Simulation summary

## Ge2SnSiO8 [P1, no. 1]
HSE03 results
remark: doubtful: it includes the strain energy of another functional's geometry
energy of mixing from GeSiO4 and GeSnO4 in the C2 structure: -3.951 meV/atom